InSTeY in R3m, no. 160 by N12-SX => average electron effective mass 0.98 m_e
CCsP in R3m, no. 160 by DFT-PBEsol => average electron effective mass 1.34 m_e
C2NaSe2 in C2/m, no. 12 by TASK (remark: doubtful) => average electron effective mass 2.13 m_e
As4BGa2In in Cm, no. 8 by r²SCAN+D3(BJ)-ATM+SOC (remark: doubtful: the gap is so narrow that the bands may be inverted) => average electron effective mass 0.06 m_e
AsGePZn in Cc, no. 9 by GLLB-SC => average electron effective mass 0.07 m_e
C3Ge2Si in Imm2 by hybrid DFT (HSE06) => average electron effective mass 0.36 m_e
CCuNO in P6_3mc, no. 186 by DFT (r2SCAN) => average electron effective mass 0.65 m_e
Sn3NO4F3 in R3 by DFT (r2SCAN) => average electron effective mass 1.90 m_e
InAl3Sb2As2 in R3m by DFT (r2SCAN) => average electron effective mass 0.09 m_e
AlN8Sc6Y in Cmmm, no. 65 by DFT (r2SCAN) (remark: doubtful) => average electron effective mass 0.26 m_e
ordered Rb0.5Cs0.5Ag2P in I-4m2, no. 119 by rev-vdW-DF2 => average electron effective mass 0.26 m_e
Hf2O6PbSr in Imm2, no. 44 by HLE17 => average electron effective mass 0.73 m_e